r2SCAN+rVV10 gives Ba2 Ga1 La1 S5 [P1̄, no. 2] a mean Bader charge on barium atoms of 1.51 e, a mean Bader charge on lanthanum atoms of 1.91 e, a mean Bader charge on gallium atoms of 1.23 e and a mean Bader charge on sulfur atoms of -1.23 e.
r2SCAN meta-GGA predicts that Eu3 Nb1 O6 [P2₁/c, no. 14] has a saturation magnetization of 1.63 T.
r2SCAN+rVV10 predicts that C₄H₁₂N₁₀O₈ [P1̄, no. 2] has an effective hole mass along a direction 15 degrees from the crystallographic b axis of 2.1 m_e, a hole eff. mass (6° from a) of 7.2 m_e and a hole effective mass at 6° from the normal to the ab plane of 17 m_e.
r2SCAN+rVV10 gives Al2 Ge1 Te4 [I4̄, no. 82] an aluminum 3p occupation number per atom of 1.8, a germanium 4s occupation number per atom of 1.9, a DOS-weighted average of E − E_VBM over occupied Ge 4s states of -7.47 eV, a germanium 4p occupation number per atom of 2.0, a tellurium 5s occupation number per atom of 1.7 and a DOS-weighted average of E − E_VBM over occupied Te 5s states of -11.66 eV.
r2SCAN+rVV10 predicts that C₅H₉NOS [P2₁/c, no. 14] has an absolute value of the nuclear quadrupole coupling constant of nitrogen of 3.51 MHz, a highest nuclear quadrupole resonance frequency of nitrogen of 2.90 MHz, a sulfur electric field gradient (V_zz) of 20.8 ×10²¹ V/m², a S-site field-gradient asymmetry parameter of 0.55, an absolute value of the nuclear quadrupole coupling constant of sulfur of 34.9 MHz and a highest nuclear quadrupole resonance frequency of sulfur of 18.3 MHz.
r2SCAN meta-GGA predicts that Ba1 Ga1 Zn2 [Amm2, no. 38] has a B_0 of 44 GPa.
r2SCAN+rVV10 predicts that Au1 Cs2 K3 P2 [P6₃/mmc, no. 194] has a formation energy per atom of -0.5 eV per atom.
r2SCAN meta-GGA predicts that Y3Mg2AgAu3 [Amm2] has an imaginary part of the interband dielectric function at 0.5 eV of 89, an imaginary part of the interband dielectric function at 0.75 eV of 48, an imaginary part of the interband dielectric function at 1 eV of 33, an imaginary part of the interband dielectric function at 1.25 eV of 22, an imaginary part of the interband dielectric function at 1.5 eV of 15 and an imaginary part of the interband dielectric function at 2 eV of 18.
r2SCAN meta-GGA predicts that Mg8Pd2Bi [C2/m] has an imaginary part of the interband dielectric function at 3 eV of 7.8 and an imaginary part of the interband dielectric function at 5 eV of 3.6.
r2SCAN+rVV10 gives Au1 Se1 Sr1 Te2 Y1 [Cmcm, no. 63] a dE_g/dP of -46.3 meV/GPa, a calculated band gap volume deformation potential of 2.31 eV, a calculated hydrostatic deformation potential of the lowest direct gap (dE/d ln V) of 1.14 eV and a B of 49.9 GPa.
r2SCAN meta-GGA predicts that Ca2 In1 Sn2 [P4/mbm, no. 127] has an optical dielectric constant (real part, 633 nm) of 1.9 and an imaginary part of the relative permittivity at 633 nm of 18.
r2SCAN meta-GGA gives B7 Fe1 Sc3 [Cmcm, no. 63] a scandium 3d occupation number per atom of 1.8, a scandium 3d band centre (filled states only, Fermi level at zero) of -2.94 eV, an iron 3d occupation number per atom of 6.8, an iron 3d band centre (filled states only, Fermi level at zero) of -2.43 eV, a boron 2p occupation number per atom of 2.6 and a boron 2p band centre (filled states only, Fermi level at zero) of -4.42 eV.
r2SCAN meta-GGA predicts that Li2 Np1 Pb1 S4 [P2/m, no. 10] has an energy above the hull (EAH) of 35 meV atom⁻¹, a cohesive energy of 4.19 eV per atom, a density of 5.54 g cm⁻³ and a SOC-corrected formation energy of -1.382 eV per atom.
r2SCAN meta-GGA predicts that F8 K3 Ta1 [P6₃mc, no. 186] has a potassium 3p occupation number per atom of 6.0, a DOS-weighted average of E − E_VBM over occupied K 3p states of -10.70 eV, a tantalum 5d occupation number per atom of 2.0, a DOS-weighted average of E − E_VBM over occupied Ta 5d states of -5.39 eV, a fluorine 2p occupation number per atom of 5.6 and a DOS-weighted average of E − E_VBM over occupied F 2p states of -3.37 eV.
r2SCAN meta-GGA gives Cu1 Sn3 Ti12 [Pmmm, no. 47] a formation energy per atom of -0.2 eV per atom.
r2SCAN meta-GGA gives DyAgGe [P-62m] a bulk resistivity times mean free path along the axis where the product is largest of 222 ×10⁻¹⁶ Ω m².
r2SCAN+U shifted to the HSE06 gap predicts that Zn2V3O8 [P63mc] has a n(E ⊥ c) at 589 nm of 2.78 and a refractive index n_c at 589 nm of 2.26.
r2SCAN meta-GGA gives F8 K3 Pa1 [I4/mmm, no. 139] a calculated lowest direct bandgap of 5.07 eV and a calculated band gap including spin-orbit coupling of 4.83 eV.
r2SCAN meta-GGA predicts that In16 Ni3 Y4 [P4/mmm, no. 123] has a DOS at the Fermi level of 0.36 per eV per atom.
r2SCAN+rVV10 predicts that Po1 S1 Th1 [Pnma, no. 62] has an average volume per atom of 27 Å^3/atom.
r2SCAN meta-GGA gives Hf5 In1 Mn4 [P4/mmm, no. 123] a DOS at the Fermi level of 0.67 per eV per atom.
r2SCAN + SOC predicts that O9 Pb3 Ti2 Zr1 [Cm, no. 8] has a valence-band spin splitting of 12 meV, a valence-band spin-splitting coefficient α of 0.39 eV Å, a conduction-band spin splitting of 0.00 meV and a SOC-induced spin-splitting parameter α (conduction band) of 0.06 eV Å.
r2SCAN+rVV10 gives ordered Ba₀.₅Sr₀.₅Cu [P6₃mc, no. 186] (remark: metallic, and in good metals electrons carry most of the heat) a K/G of 2.42, a v_l of 2.80 km s⁻¹, a shear-wave speed c_s of 1.45 km s⁻¹, a v_m of 1.62 km s⁻¹, a Debye temperature (Θ_D) of 151 K and a κ_L,min of 0.31 W/(m·K).
r2SCAN meta-GGA gives As7 Rh12 Sr2 [P6̄, no. 174] an average Bader volume of Sr of 16.2 Å^3, an average Bader volume of Rh of 16.5 Å^3 and an average Bader volume of As of 15.3 Å^3.